ordered Hf0.5Zr0.5O2 (P-1, triclinic), Hf_i / DD-RSH-CAM (remark: further charges may be stable) / zero-phonon line for hole capture in charge state +3: 3.81 eV / lattice reorganization energy λ (h⁺ capture, initial q = +3): 0.96 eV / peak emission energy Eem for hole capture at charge +3 (if radiative): 2.85 eV / emission linewidth at room temperature for hole capture by the +3 charge state: 0.64 eV
AlSb, Al_Sb / r2SCAN+rVV10 with HSE06 band edges (remark: further charges may be stable) / zero-phonon line for hole capture in charge state -2: 0.98 eV / lattice reorganization energy λ (h⁺ capture, initial q = -2): 0.18 eV / average phonon energy for hole capture in charge state -2: 32 meV / Huang–Rhys factor S (lower bound, hole capture, q = -2): 5.6 / classical nonradiative hole-trapping barrier (defect charge -2 before capture): 0.89 eV / peak emission energy Eem for hole capture at charge -2 (if radiative): 0.80 eV